Simulation summary

cubic double perovskite OsScBa2O6, 189Os Mössbauer effect; r²SCAN; Os Mössbauer isomer shift with respect to the ¹⁸⁹Ir source -0.05 mm/s
Ti5Pb5O14 [P1]; r2SCAN+U; electron density-of-states effective mass 5.4 m0; 300 K effective density of conduction-band states NC 3.1e+20 cm⁻³; E_CB2 − E_CB1 0.31 eV; effective mass of a hole (m*h) 2.5 m0; valence band DOS mass 3.9 m0; VB effective density of states at room temperature 2e+20 cm⁻³
MoNaRbF6 [P-31c]; r2SCAN+U; ΔEf -2.94 eV/atom
La2BiSe [R-3m]; r2SCAN+rVV10; free-carrier plasma frequency 3.39 eV; rms electron group velocity at EF 5.34 ×10⁵ m/s; ρ0λ product 23.7 ×10⁻¹⁶ Ω m²; minimum plasma frequency 3.32 eV; largest intraband plasma frequency 3.52 eV; figure of merit ρλ along the optimal transport axis 21.5 ×10⁻¹⁶ Ω m²
RhPd5 [P4/mmm]; r²SCAN; mean atoms-in-molecules (AIM) charge on Rh 0.11 e; mean atoms-in-molecules (AIM) charge on Pd -0.02 e
K2CeYO4 [P2/m]; r2SCAN+U shifted to the HSE06 gap; computed onset energy in excess of the band gap Eg 0.12 eV; direct-transition absorption onset at α = 10 × 10⁴ cm⁻¹ 6.29 eV; direct optical absorption coefficient α at λ = 589 nm 0.00 per μm; photovoltaic efficiency limit of a 0.5 μm film from direct optical transitions 5.8 %
SnInNb4C2 [P-6m2]; r²SCAN; volume-normalized absorption cross section of a small nanosphere in water (400–700 nm) 13 μm²/μm³; volume-normalized absorption cross section of a small nanosphere in water (700–1350 nm) 6.4 μm²/μm³
double perovskite CrCa2SbO6; HSE06; computed Eg^dir 3.61 eV; computed Eg (with SOC) 3.58 eV
SnY8Ge3Te4 [R-3m]; r2SCAN+rVV10; real part of the dielectric function at 633 nm 5.7; imaginary relative permittivity (2nk) at 633 nm 11
Am2Nb2O7 [Cmc21]; r²SCAN; net magnetic moment μ 0.00 μB/atom
NiRuP6 [C2/m]; r²SCAN; N(EF) 0.069 per eV per atom
perovskite RhSmO3; r²SCAN; elastic stiffness C11 335 GPa; elastic stiffness C12 150 GPa; elastic stiffness C13 197 GPa; elastic stiffness C22 336 GPa; elastic stiffness C23 130 GPa; elastic stiffness C33 251 GPa
Al2PtPdSc2Li2 [P-4m2]; r²SCAN; mean atoms-in-molecules (AIM) charge on Li 0.83 e; mean atoms-in-molecules (AIM) charge on Sc 1.54 e; mean atoms-in-molecules (AIM) charge on Pd -2.62 e; mean atoms-in-molecules (AIM) charge on Pt -3.46 e; mean atoms-in-molecules (AIM) charge on Al 0.68 e
CaCu(SeO3)2 (calcium copper selenite) [C2/c]; r²SCAN; elastic stiffness C44 49.3 GPa; elastic stiffness C55 24.5 GPa; elastic stiffness C66 19.4 GPa; elastic stiffness C15 4.7 GPa; elastic stiffness C25 12.6 GPa; elastic stiffness C35 14.5 GPa
Ac3Na4SbS8 [R-3m]; r2SCAN+rVV10; splitting of the top two valence bands 0.66 eV
Cs2VO8P2 [Pnma]; r2SCAN+U; mean atoms-in-molecules (AIM) charge on Cs 0.92 e; mean atoms-in-molecules (AIM) charge on V 2.16 e; mean atoms-in-molecules (AIM) charge on P 3.86 e; mean atoms-in-molecules (AIM) charge on O -1.46 e